At the r2SCAN level, MgIn2 [Immm] shows an electrons per atom (filled shells, In 5s) of 1.4, a band centre from the Fermi level (filled shells, In 5s) of -4.95 eV, an electrons per atom (filled shells, In 5p) of 2.2 and a band centre from the Fermi level (filled shells, In 5p) of -3.31 eV.